Computed values

Within LDA, a bilayer of GaSe-type GaInS2 (S-Ga-In-S from the bottom) on SnSe2 in AbC AccA stacking (sites labeled bottom to top, uppercase for anions and lowercase for cations, strained to the same lattice parameter) (remark: not checked against measurements) is found to have a computed energy band gap of 0.61 eV.
An O atom (bonded to 1 In, 1 Ga and 2 Zn; 3.35 Å from the defect) at an O vacancy (charge +2; the missing O was bonded to 1 Ga and 3 Zn; nearest metals Zn at 2.2 Å, Zn at 2.3 Å, Zn at 2.3 Å, Ga at 2.7 Å and Zn at 3.2 Å) in amorphous oxide with a metal composition of In:Ga:Zn = 1:1:2 was studied in HSE06 on r²SCAN geometries (remark: such values missed their lab check; a learned potential made the glass), where its ¹⁷O NMR quadrupolar coupling parameter C_Q equals 2.69 MHz.
Within HSE06, a complex of a substitutional C impurity at the N site and a substitutional C impurity at the N site in c-BN (ground-state configuration in each charge state) (remark: not checked against measurements) is found to have a charge-state transition level (+1/0) referenced to the VBM of 0.06 eV, a d(ET − EV)/dp, +1/0 level of -7 meV/GPa and a pressure coefficient of EC − ε(+1/0) of 10 meV/GPa.
An O atom (bonded to 3 In; 2.96 Å from the defect) at an O vacancy (charge 0; the missing O was bonded to 3 In; nearest metals In at 1.6 Å, In at 1.9 Å, In at 2.1 Å, In at 3.6 Å and In at 3.6 Å) in In-Zn-O in the amorphous phase (In:Zn at. ratio 5:1) was studied in HSE06 on r²SCAN geometries (remark: such values missed their lab check; a learned potential made the glass), where its ¹⁷O NMR quadrupolar coupling parameter C_Q equals 5.88 MHz.
Within r²SCAN with semicore states, a Zn atom (bonded to 4 O at 2.00 to 2.18 Å) in Ga-Zn-O in the amorphous phase (Ga:Zn at. ratio 1:5) (defect-free quenched configuration #7) (remark: such values missed their lab check; a learned potential made the glass) is found to have a ⁶⁷Zn quadrupolar coupling constant C_Q of 29.0 MHz.
Within RPBE, TiAl (P4/mmm) (L10 structure, under a constant hydrostatic tension of 2 GPa, in tension along [001], other stresses relaxed, stress and strain counted from the hydrostatic state) (remark: past the first instability in r2SCAN) is found to have a Cauchy stress at 5% tensile strain of 5.53 GPa, a Cauchy stress at 7.5% tensile strain of 8.08 GPa, a Cauchy stress at 10% tensile strain of 10.4 GPa, a Cauchy stress at 12.5% tensile strain of 12.7 GPa, a Cauchy stress at 15% tensile strain of 15.1 GPa and a Cauchy stress at 17.5% tensile strain of 17.3 GPa.
An unsupported 0.41-nm-thick nanosheet with (100) faces, made of Ta2Si (I4/mcm) (4-layer slab, Si-terminated on both sides) was studied in PBEsol + non-self-consistent spin-orbit coupling on rescaled r²SCAN geometries, where its density of states at the Fermi level equals 0.924 states/(eV atom).
A complex of a substitutional Zr impurity at the Al site and a substitutional Zr impurity at the Al site in wurtzite AlN (charge -1, spin 1/2, about Cs symmetry, nucleus: Zr with 5 N at 2.11 to 2.62 Å, part of the defect and with the most spin) was studied in HSE06, where its N↑ − N↓ in the atom's Voronoi cell equals 0.354 electrons, its atomic s spin population ρs (PAW sphere) equals 0.021 electrons, its integrated p spin density inside the atomic PAW sphere equals 0.001 electrons, its d-orbital spin population in the atom's PAW sphere equals 0.203 electrons and its f-projected spin magnetization within the atom's PAW sphere equals 0.001 electrons.
Within PBE0-D3(BJ)/SMD//B3LYP-D4, the Si(NH2)F2-N(SiH3)2 + N(CH3)4⁺/OH⁻ reaction in water (Si–N cleavage, silicon nitride cluster model) (reactants plus 3 explicit H2O, preformed etchant complex conc. 1 M, associative mechanism) (remark: this method missed its lab check; the change with temperature is unreliable; ωB97M-V's Si-N barriers are far below those from measured etch rates) is found to have a log10 of the pseudo-first-order Eyring rate constant per bond in s⁻¹ at 80 °C and 1 mol/L preassociated etchant of 3.0.
A substitutional Nb impurity at the Si site in Mo3Si (Pm-3n) (element-rich limits at μi = μi(pure element) or where a vacancy formation energy reaches zero, other compounds neglected) was studied in RPBE on r²SCAN geometries (remark: not checked against measurements), where its dissolution energy of Nb from bulk Nb (Mo-rich) equals 0.86 eV and its dissolution energy of Nb from bulk Nb (Si-rich) equals 2.08 eV.
an orthorhombic (Pca2_1) Hf0.5Zr0.5O2(001) ferroelectric capacitor with Hf-terminated HfN(111) electrodes at zero bias (8 cation planes thick, ordered alloy, rock-salt HfN strained to fit the film, abrupt single-domain model, polarization counted from cubic fluorite, polarized from bottom to top, with one O moved from the film's outermost layer into the electrode at the top interface, one per 79 Å², neutral cell, planes counted from the interface that the polarization points away from) was studied in r²SCAN+rVV10 (remark: not checked against measurements; the electrode is strained by up to 5.3%; the film became distorted at an interface), where its average cation Bader charge in cation layer 1 equals 2.26 e, its average cation Bader charge in cation layer 2 equals 2.67 e, its average cation Bader charge in cation layer 3 equals 2.67 e, its average cation Bader charge in cation layer 4 equals 2.67 e, its average cation Bader charge in cation layer 5 equals 2.67 e and its average cation Bader charge in cation layer 6 equals 2.64 e.
The ligand transfer F* + Zn(C2H5)2 → C2H5* + ZnF(C2H5), which hands C2H5 to a top La atom (originally bonded to 9 F) on LaF3(0001) (1.33 nm^2 surface supercell) was studied in r²SCAN+rVV10, where its ZPE(TS) − ZPE(adsorbed state) equals -0.06 eV, its ZPE correction to the transition-state energy (vs. separated reactants) equals -0.02 eV, its ZPE correction to E_ads before reaction equals 0.04 eV and its zero-point vibrational energy correction to the overall reaction energy, separated reactants to separated products equals 0.00 eV.